Calculated properties

single Co adatom on Co(0001) at an Cl coverage of 0.25 ML; RPBE (remark: the added element's arrangement is assumed); adatom–Cl bond length (shortest) at the lowest-barrier diffusion transition state 2.24 Å; height above the topmost atom of the clean surface at the saddle point of the lowest-barrier hop 0.07 Å; Bader charge at the saddle point for the most favorable hop 0.67 e; abs(μ_spin) on the adatom (Hirshfeld, easiest-hop saddle) 2.08 Bohr magnetons